Simulation summary

Crystal & Space group & Functional & Result \\
\hline
La$_3$Ni$_2$Ge$_7$ & Cmmm, orthorhombic & r2SCAN meta-GGA & interband part of Im ε(ω) at a photon energy of 0.5 eV 66; interband part of Im ε(ω) at a photon energy of 0.75 eV 44; interband part of Im ε(ω) at a photon energy of 1 eV 42; interband part of Im ε(ω) at a photon energy of 1.25 eV 38; interband part of Im ε(ω) at a photon energy of 1.5 eV 33; interband part of Im ε(ω) at a photon energy of 2 eV 20 \\
Rb$_2$Li$_2$CeO$_4$ & C2/m, monoclinic & r2SCAN meta-GGA & C$_{44}$ 7.1 GPa; C$_{55}$ 15.2 GPa; C$_{66}$ 51.8 GPa; C$_{15}$ 1.0 GPa; C$_{25}$ 2.6 GPa; C$_{35}$ 8.0 GPa \\
Sc4Te5S & C2/m & r²SCAN+rVV10 & interband part of Im ε(ω) at a photon energy of 0.5 eV 1.8; interband part of Im ε(ω) at a photon energy of 0.75 eV 0.71; interband part of Im ε(ω) at a photon energy of 1 eV 0.80; interband part of Im ε(ω) at a photon energy of 1.25 eV 6.2; interband part of Im ε(ω) at a photon energy of 1.5 eV 11; interband part of Im ε(ω) at a photon energy of 2 eV 14 \\
CaScTe2 & R-3m & r²SCAN+rVV10 & heat of formation -1.6 eV/atom \\
Ti$_8$S$_3$ & C2/m, monoclinic & r2SCAN meta-GGA & density of states at the Fermi energy 0.74 per eV per atom \\
CaScAg4 & Cmmm & r2SCAN meta-GGA & absolute value of the nuclear quadrupole coupling constant of scandium 0.768 MHz; highest NQR transition frequency for Sc 0.154 MHz \\
AgAu$_3$Si & Amm2, orthorhombic & r2SCAN meta-GGA & density of states at the Fermi energy 0.29 per eV per atom \\
Pd$_8$Ag$_2$Bi & C2/m, monoclinic & r2SCAN meta-GGA & calculated fundamental gap including spin–orbit effects 0.00 eV \\